Calculated properties

formula  symmetry  system  theory  result
TiMo2S5Se  -  sheet  WC  E_vac − E_CBM 6.0 eV
AlIn2GaTeSeS2  Pm  -  DFT (LDA)  formation enthalpy -0.5 eV/atom